DFT results

* Cu5Au2Ge in I4/mmm: r2SCAN volume-specific absorption cross-section σ_abs/V of a small sphere in H₂O (400–700 nm) 23 μm²/μm³, volume-specific absorption cross-section σ_abs/V of a small sphere in H₂O (700–1350 nm) 3.3 μm²/μm³
* NaAgCeCl6 in P-31c: r2SCAN+rVV10 distance between the nearest cerium and chlorine atoms 2.64 Å, distance between the nearest silver and chlorine atoms 2.72 Å, distance between the nearest sodium and chlorine atoms 2.77 Å
* SrMg8Al4 in I4/mmm: r2SCAN V_zz at the Sr nucleus -1.59 ×10²¹ V/m², η_Q(Sr) 0.00, absolute value of the nuclear quadrupole coupling constant of strontium 11.7 MHz, highest ν_NQR(Sr) 1.95 MHz, V_zz at the Al nucleus -0.57 ×10²¹ V/m², η_Q(Al) 0.83
* C5H5Cl2CuNO in P2_1/c: r2SCAN+rVV10 rigidity modulus 7.0 GPa, elastic modulus (E) 18.1 GPa, Poisson's ratio σ 0.28, density ρ 2.11 g/cm3, bulk modulus under hydrostatic loading 12.6 GPa, Ranganathan–Ostoja-Starzewski anisotropy index 3.5
* LaIrCu4 in Cmmm: r2SCAN ε″ (interband, 0.5 eV) 53, ε″ (interband, 0.75 eV) 62, ε″ (interband, 1 eV) 26, ε″ (interband, 1.25 eV) 22, ε″ (interband, 1.5 eV) 31, ε″ (interband, 2 eV) 30
* Ag3InGa3 in P6_3/mmc: r2SCAN electronic density of states at the Fermi level N(E_F) 0.39 per eV per atom
* La2HBr3 in C2/m: HSE06 theoretical E_g (direct) 0.62 eV
* FeNi6Cu in P-6m2: r2SCAN ⟨q_Bader⟩(Fe) 0.49 e, ⟨q_Bader⟩(Ni) -0.09 e, ⟨q_Bader⟩(Cu) 0.06 e